According to PBEsol, the orthorhombic NbReS2Te2(110) surface in #44 (t_film = 5.1 Å) has a mean NN distance of 2.450 Å, an extent of the slab's atomic coordinates along the surface normal of 4.501 Å and a minimum distance between any two atoms of 2.288 Å.